Simulation summary

We ran DFT-LDA on polar orthorhombic (Pca21) Hf0.5Zr0.5O2 with Al on 6.25% of the cation sites and compensating vacancies on 1.56% of the O sites (in-plane lattice fixed to the polar phase's (001) plane at -3% biaxial strain, most stable orientation of this phase, one Hf15Zr15Al2O63 special quasirandom structure) (remark: not checked against measurements) and found that its calculated band gap (counting any defect levels) is 3.59 eV.

We ran HSE06 on r²SCAN+rVV10 geometries on monoclinic HfO2, space group P21/c (film constrained in plane to the (011) net of the polar phase, biaxially strained by +3%, in its own energetically favored orientation) (remark: not checked against measurements) and found that its calculated band gap is 5.79 eV.

When Y- and F-doped o-HfO2 (Pca2₁), Y on 12.5% of cation sites and F on 6.25% of anion sites (σ = 0, Hf28Y4O60F4 SQS (one configuration), homogeneous P reversal through Pbcm, O anions traversing the metal planes) is calculated with HSE06 on r²SCAN+rVV10 geometries, the calculated band gap (at the transition state) is 5.78 eV.

We ran HSE06 on r²SCAN+rVV10 geometries on Y-doped antipolar orthorhombic Pbca Hf0.5Zr0.5O2 with 6.25% Y on the cation sites and 1.56% charge-compensating O vacancies on the O sites (in-plane lattice fixed to the polar phase's (111) plane at +2% biaxial strain, most stable orientation of this phase, one Hf15Zr15Y2O63 special quasirandom structure) (remark: not checked against measurements) and found that its calculated band gap (counting any defect levels) is 5.16 eV.

When wurtzite AlN with In on 8.33% of the cation sites, with the dopants filling whole columns along c (stress-free, Al44In4N48 cell) is calculated with HSE06 on r²SCAN+rVV10 geometries (remark: this method missed its lab check), the calculated band gap (counting any defect levels) is 4.89 eV.

We ran DD-PBE0 on r²SCAN+rVV10 geometries on rutile TiO2 with 1 Ge for Ti in 8 formula units ((101) film clamped to the lattice of MoO2, space group P1) (remark: not checked against measurements) and found that its calculated band gap is 3.51 eV.

When Hf0.5Zr0.5O2 in the polar orthorhombic Pca2_1 structure with Gd replacing 6.25% and Ge replacing 3.12% of the cations, charge-balanced by vacancies on 1.56% of the O sites (stress-free, Zr15Hf14Gd2GeO63 SQS supercell, one configuration) is calculated with HSE06 on r²SCAN+rVV10 geometries (remark: not checked against measurements; 4f levels left out), the calculated band gap (counting any defect levels) is 5.22 eV.

When La/Al co-doped SrTiO3 perovskite (3 La replacing Sr and 3 Al replacing Ti per 8 f.u.) (space group P1, single quasi-random configuration, relaxed stress-free cell) is calculated with HSE06 on r²SCAN+rVV10 geometries (remark: not checked against measurements), the calculated band gap is 3.45 eV.

When P42/nmc-phase Hf0.5Zr0.5O2 whose cation sites are 3.12% Mg and whose O sites are 1.56% vacant, the vacancies compensating the dopant (in-plane lattice fixed to the polar phase's (111) plane at 0% biaxial strain, most stable orientation of this phase, one Zr16Hf15MgO63 special quasirandom structure) is calculated with HSE06 on r²SCAN+rVV10 geometries (remark: not checked against measurements), the calculated band gap (counting any defect levels) is 5.77 eV.

We ran r²SCAN+rVV10 on P42/nmc-phase Hf0.5Zr0.5O2 whose cation sites are 3.12% Ca and whose O sites are 1.56% vacant, the vacancies compensating the dopant (in-plane lattice fixed to the polar phase's (111) plane at +2% biaxial strain, most stable orientation of this phase, one Zr16Hf15CaO63 special quasirandom structure) (remark: not checked against measurements; the tetragonal cell is distorted, and is tetragonal only on average) and found that its calculated band gap (counting any defect levels) is 4.44 eV.

When ZrO2:(Gd,Nb) in the polar Pca2₁ phase, on 12.5% and 12.5% of cation sites respectively (mechanically free, single SQS configuration Zr24Gd4Nb4O64, uniform polarization flip, spacer layers turn polar and polar layers turn into spacers) is calculated with HSE06 on r²SCAN+rVV10 geometries (remark: 4f levels left out), the calculated band gap (at the transition state) is 4.72 eV.

When LaAlO3 perovskite (coherently strained (110) film, biaxial ε_∥ = +2%, C2/c symmetry) is calculated with DD-PBE0 on r²SCAN+rVV10 geometries (remark: not checked against measurements), the calculated band gap is 5.49 eV.

We ran HSE06 on r²SCAN+rVV10 geometries on wurtzite AlN with Zn on 8.33% of the cation sites and Ti on 8.33% of the cation sites ((0001) film at +2% biaxial strain, one quasi-random Al40Zn4Ti4N48 cell) (remark: this method missed its lab check) and found that its calculated band gap (counting any defect levels) is 2.90 eV.

We ran HSE06 on r²SCAN+rVV10 geometries on polar orthorhombic (Pca21) Hf0.5Zr0.5O2 with Sc on 6.25% of the cation sites and compensating vacancies on 1.56% of the O sites (Hf15Zr15Sc2O63 SQS (one configuration), (111) film strained biaxially by +2%, collective polarization reversal, o-t-o path) and found that its calculated band gap (at the transition state) is 5.37 eV.

When Ca-doped m-Hf0.5Zr0.5O2 (space group P21/c), 3.12 cat.% Ca, with 1.56% compensating and 1.56% uncompensated vacancies on the O sites (stress-free, Zr16Hf15CaO62 SQS supercell, one configuration) is calculated with HSE06 on r²SCAN+rVV10 geometries (remark: not checked against measurements), the calculated band gap (counting any defect levels) is 2.43 eV.

We ran HSE06 on r²SCAN+rVV10 geometries on wurtzite AlN with 8.33% La on the cation sublattice, the La atoms occupying only every other basal plane (mechanically free, Al44La4N48 cell, homogeneous polarity inversion along the layered hexagonal pathway) and found that its calculated band gap (at the transition state) is 3.07 eV.

When perovskite-phase SrTiO3 with 1 titanium substituted for strontium and 1 strontium vacancy for every 8 formula units (stress-free P1 structure, lowest-energy arrangement identified) is calculated with DD-PBE0 on r²SCAN+rVV10 geometries (remark: not checked against measurements; functionals give different space groups), the calculated band gap is 3.58 eV.

We ran HSE06 on r²SCAN+rVV10 geometries on cubic (B1) GaN with 4.17% cation-site Be and 4.17% anion-site O substitution (stress-free, Ga46Be2N46O2 SQS supercell, one configuration) (remark: this method missed its lab check) and found that its calculated band gap (counting any defect levels) is 2.08 eV.

We ran r²SCAN+rVV10 on a 180° domain wall of (010) orientation in ZrO2 in its polar orthorhombic Pca2_1 structure (with the tetragonal pattern reversed and the polar layers shifted by half a cell, at -3% biaxial strain across the polar axis) (remark: not checked against measurements) and found that its calculated band gap (of a single domain, on the supercell's k-mesh) is 4.30 eV, its calculated band gap (with the walls, on the supercell's k-mesh) is 3.84 eV, its valence band edge relative to a single domain's is 0.45 eV and its conduction band edge relative to a single domain's is -0.01 eV.

We ran HSE06 on r²SCAN+rVV10 geometries on P42/nmc-phase Hf0.5Zr0.5O2 whose cation sites are 12.5% La and whose O sites are 3.12% vacant, the vacancies compensating the dopant (in-plane lattice fixed to the polar phase's (111) plane at 0% biaxial strain, most stable orientation of this phase, one Hf14Zr14La4O62 special quasirandom structure) (remark: not checked against measurements; the tetragonal cell is distorted, and is tetragonal only on average) and found that its calculated band gap (counting any defect levels) is 5.56 eV.

When (Zn, Zr)-codoped w-GaN with Zn on 4.17% and Zr on 4.17% of cation sites (stress-free, Ga44Zn2Zr2N48 SQS supercell, one configuration) is calculated with HSE (remark: this method missed its lab check), the calculated band gap (counting any defect levels) is 3.10 eV.

We ran DFT-LDA on Zn-V co-doped h-BN-like AlN (8.33% Zn, 4.17% V of cation sites), constrained to be planar (stress-free, Al42Zn4V2N48 SQS supercell, one configuration) (remark: the same calculation in HSE06 missed its lab check) and found that its calculated band gap (counting any defect levels) is 0.42 eV.

When rutile TiO2 codoped with 1 Gd_Ti and 1 Ta_Ti per 8 f.u. (stress-free P1 structure, lowest-energy arrangement identified) is calculated with HSE06 on r²SCAN+rVV10 geometries (remark: not checked against measurements; 4f levels left out), the calculated band gap is 3.65 eV.

When perovskite CaTiO3 with 1 Y for Ti and 1 Nb for Ti in 8 formula units (lowest arrangement found, stress-free, space group P1) is calculated with DFT-LDA (remark: not checked against measurements), the calculated band gap is 2.28 eV.

When perovskite BaTiO3 with 1 Ba substituting for Ti and 1 O vacancy per 8 formula units (lowest-energy arrangement identified, zero stress, space group Cm (No. 8)) is calculated with HSE06 on r²SCAN+rVV10 geometries (remark: not checked against measurements), the calculated band gap is 3.90 eV.

When polar orthorhombic (space group No. 29) ZrO2 with Sn on 3.12% of cation sites and uncompensated V_O on 1.56% of the O sublattice (stress-free, Zr31SnO63 SQS supercell, one configuration) is calculated with HSE06 on r²SCAN+rVV10 geometries (remark: not checked against measurements), the calculated band gap (counting any defect levels) is 3.58 eV.

We ran HSE06 on r²SCAN+rVV10 geometries on polar orthorhombic (Pca21) ZrO2 with Sc on 6.25% of the cation sites and compensating vacancies on 1.56% of the O sites ((111) thin film, in-plane biaxial strain -2%, one Zr30Sc2O63 quasirandom supercell, homogeneous ferroelectric switching along the polar/spacer layer-exchange path) and found that its calculated band gap (at the transition state) is 5.24 eV.

When polar orthorhombic (Pca21) HfO2 with Ba on 3.12% of the cation sites and compensating vacancies on 1.56% of the O sites ((111) layer biaxially strained by -3%, one Hf31BaO63 quasirandom cell, no configurational averaging) is calculated with r²SCAN+rVV10 (remark: not checked against measurements), the calculated band gap (counting any defect levels) is 4.40 eV.

When polar orthorhombic (Pca21) Hf0.5Zr0.5O2 with Ga on 12.5% of the cation sites and compensating vacancies on 3.12% of the O sites (stress-free, Hf14Zr14Ga4O62 SQS supercell, one configuration) is calculated with HSE (remark: not checked against measurements; the polar phase is strongly distorted), the calculated band gap (counting any defect levels) is 5.46 eV.

We ran r²SCAN on polar orthorhombic (Pca21) Hf0.5Zr0.5O2 with Ga on 6.25% of the cation sites and compensating vacancies on 1.56% of the O sites ((001) film at +1% biaxial strain, one quasi-random Hf15Zr15Ga2O63 cell) (remark: not checked against measurements) and found that its calculated band gap (counting any defect levels) is 3.98 eV.

We ran HSE06 on r²SCAN+rVV10 geometries on layered hexagonal (held flat) GaN with Sc on 37.5% of the cation sites (stress-free, one quasi-random Ga30Sc18N48 cell) (remark: this method missed its lab check) and found that its calculated band gap (counting any defect levels) is 2.83 eV.

When layered hexagonal AlN (layers constrained to be planar) with 41.7% of the cations replaced by Sc atoms that fill adjacent basal planes one after another (no external stress, supercell composition Al28Sc20N48) is calculated with DFT-LDA (remark: the same calculation in HSE06 missed its lab check), the calculated band gap (counting any defect levels) is 1.84 eV.